Computed values

WC predicts that a neutral Ca vacancy (9-fold site) in Ca5Bi3O12 (P-62m) (40-atom cell, from the pure elements) (remark: doubtful: it includes the strain energy of another functional's geometry) has an energy of formation of 7.32 eV.
r2SCAN gives ScPt6Zn (P4/mmm) a lattice parameter along the a axis of 3.943 Å and a c-axis length of 7.844 Å.